Simulation summary

According to r2SCAN+rVV10, the reaction AlMe2(OiPr) → C5H12AlO* + H* (by C-H scission; AlMe2(OiPr) = isopropoxodimethylaluminium) on bare Mo(110) (1.12 nm² cell) (remark: other bonds change too) has a Bader charge of the reacting Mo atom at the transition state of 0.01 e, a Bader charge of the reacting C atom at the transition state of -0.95 e and a Bader charge of the reacting H atom at the transition state of -0.18 e.